| formula | symmetry | case | theory | result |
|---|---|---|---|---|
| Pd-Au compound Pd$_7$Au$_5$ | C2/m | (1 0 0) face, 6.4 Å film | DFT (r2SCAN) | specific surface energy 1.38 J m-2 |
| La-Rh-Ni-Ga compound LaRh$_2$NiGa$_4$ | R-3m | (10-10) face, 6.0 Å film | DFT (r2SCAN) | D(E) averaged from about 0.2 eV below to about 0.2 eV above E$_F$ 0.691 states/eV per atom |